DFT results

At the transition-state theory on rev-vdW-DF2//r2SCAN+rVV10 level, tetrakis(dimethylamido)hafnium adsorbed on a full inhibitor layer of benzotriazole (bound by benzotriazole + OH* → C6H4N3* + H2O; 2.1 per nm²) on amorphous SiO₂ with 4.1×10¹⁴ OH/cm² (in-plane cell area 1.45 nm²) (remark: not checked against measurements; one patch of a glass that a learned potential made; the slab has a lower form; with estimated vibrations) shows a molecular desorption activation energy from the local Arrhenius slope at 250 °C of 0.67 eV, a log10 of the rate constant for non-dissociative desorption in s⁻¹ at 150 °C of 11.1 and a log10 of the rate constant for non-dissociative desorption in s⁻¹ at 250 °C of 12.7.
At the transition-state theory on rev-vdW-DF2//r2SCAN+rVV10 level, p-toluidine adsorbed on clean tungsten (110) surface (in-plane cell area 1.13 nm²) (remark: this method missed its lab check on desorption) shows a molecular desorption activation energy from the local Arrhenius slope at 250 °C of 3.31 eV, a log10 of the rate constant for non-dissociative desorption in s⁻¹ at 150 °C of -19.1, a log10 of the rate constant for non-dissociative desorption in s⁻¹ at 250 °C of -11.5, a log10 of the rate constant for non-dissociative desorption in s⁻¹ at 350 °C of -6.4 and a log10 of the rate constant for non-dissociative desorption in s⁻¹ at 450 °C of -2.8.
At the transition-state theory on optB88-vdW//r2SCAN+rVV10 level, tetrakis(ethylmethylamido)hafnium adsorbed on a full inhibitor layer of trimethoxy(propyl)silane (bound by Si(nPr)(OMe)3 + H* → SiC5H13O2* + CH4O; 2.5 per nm²), less one molecule per cell, on amorphous HfO₂ with 6.7×10¹⁴ OH/cm² (in-plane cell area 1.19 nm²) (remark: not checked against measurements; crowded by its periodic images; one patch of a glass that a learned potential made; with estimated vibrations) shows a molecular desorption activation energy from the local Arrhenius slope at 250 °C of 1.22 eV, a log10 of the rate constant for non-dissociative desorption in s⁻¹ at 150 °C of 5.9, a log10 of the rate constant for non-dissociative desorption in s⁻¹ at 250 °C of 8.7 and a log10 of the rate constant for non-dissociative desorption in s⁻¹ at 350 °C of 10.6.
According to transition-state theory on rev-vdW-DF2//r2SCAN+rVV10, RuO4 adsorbed on a full inhibitor layer of HCOOH (bound by HCOOH + NH2* → CHO2* + NH3; 4.3 per nm²) on amorphous Si₃N₄ with 4.3 NH₂ and 4.3 NH per 100 Å² of surface (in-plane cell area 1.16 nm²) (remark: not checked against measurements; one patch of a glass that a learned potential made; the slab has a lower form; with estimated vibrations) has a molecular desorption activation energy from the local Arrhenius slope at 250 °C of 0.33 eV, a log10 of the rate constant for non-dissociative desorption in s⁻¹ at 150 °C of 11.5, a log10 of the rate constant for non-dissociative desorption in s⁻¹ at 250 °C of 12.2 and a log10 of the rate constant for non-dissociative desorption in s⁻¹ at 350 °C of 12.7.
At the transition-state theory on ωB97M-V//r2SCAN+rVV10 level, thiophene adsorbed on amorphous Al₂O₃ with 7.2×10¹⁴ OH/cm² (in-plane cell area 1.11 nm²) (remark: not checked against measurements; includes a surface proton's move; one patch of a glass that a learned potential made; the slab has a lower form) shows a molecular desorption activation energy from the local Arrhenius slope at 250 °C of 0.64 eV, a log10 of the rate constant for non-dissociative desorption in s⁻¹ at 150 °C of 8.3, a log10 of the rate constant for non-dissociative desorption in s⁻¹ at 250 °C of 9.8, a log10 of the rate constant for non-dissociative desorption in s⁻¹ at 350 °C of 10.7 and a log10 of the rate constant for non-dissociative desorption in s⁻¹ at 450 °C of 11.4.
At the transition-state theory on rev-vdW-DF2//r2SCAN+rVV10 level, tricarbonyl(trimethylenemethane)ruthenium adsorbed on a full inhibitor layer of pentanenitrile (bound by BuCN → C5H8N* + ½ H2; 2.5 per nm²), less one molecule per cell, on clean ruthenium (0001) surface (in-plane cell area 1.57 nm²) (remark: not checked against measurements; with estimated vibrations) shows a molecular desorption activation energy from the local Arrhenius slope at 250 °C of 2.84 eV, a log10 of the rate constant for non-dissociative desorption in s⁻¹ at 150 °C of -15.7, a log10 of the rate constant for non-dissociative desorption in s⁻¹ at 250 °C of -9.2 and a log10 of the rate constant for non-dissociative desorption in s⁻¹ at 350 °C of -4.8.
At the transition-state theory on r2SCAN+rVV10 level, 2,2,6,6-tetramethyl-3,5-heptanedione (enol) adsorbed on clean molybdenum (110) surface (in-plane cell area 1.54 nm²) shows a molecular desorption activation energy from the local Arrhenius slope at 250 °C of 3.19 eV, a lg(A/s⁻¹) for desorption of the undissociated molecule, T = 250 °C of 19.8, a log10 of the rate constant for non-dissociative desorption in s⁻¹ at 150 °C of -18.2, a log10 of the rate constant for non-dissociative desorption in s⁻¹ at 250 °C of -10.9, a log10 of the rate constant for non-dissociative desorption in s⁻¹ at 350 °C of -6.0 and a log10 of the rate constant for non-dissociative desorption in s⁻¹ at 450 °C of -2.5.
According to transition-state theory on optB88-vdW//r2SCAN+rVV10, bis(ethylcyclopentadienyl)ruthenium adsorbed on a full inhibitor layer of chlorotrimethylsilane (bound by SiMe3Cl → SiC3H9* + Cl*; 2.2 per nm²) on bare TiN(100) (1.78 nm² cell) (remark: not checked against measurements; with estimated vibrations) has a molecular desorption activation energy from the local Arrhenius slope at 250 °C of 0.89 eV, a log10 of the rate constant for non-dissociative desorption in s⁻¹ at 150 °C of 7.7, a log10 of the rate constant for non-dissociative desorption in s⁻¹ at 250 °C of 9.7 and a log10 of the rate constant for non-dissociative desorption in s⁻¹ at 350 °C of 11.1.